Q: What does SCAN+rVV10 give for Cd$_4$FeOSeTe$_3$ [P1, no. 1] (remark: doubtful: it includes the strain energy of another functional's geometry)?
A: The enthalpy of mixing ΔH$_{mix}$ from the I$\bar{4}$ end members Cd$_4$FeOSe$_4$ and Cd$_4$FeOTe$_4$ is 5.847 meV atom⁻¹.